Calculated properties

HSE06 on r²SCAN geometries gives a Zn atom (bonded to 4 O; 3.65 Å from the defect) at interstitial H (charge -1; as a hydroxyl; nearest metals Zn at 2.5 Å, Ga at 2.7 Å, Ga at 2.8 Å, Zn at 2.8 Å and In at 2.9 Å) in InGaZnO4 (amorphous, quench rate = 3 K/ps) (remark: such values missed their lab check; a learned potential made the glass; metals trap two of the electrons, and in HSE06 such forms are almost never as stable as charge +1) a C_Q(⁶⁷Zn) of -11.5 MHz.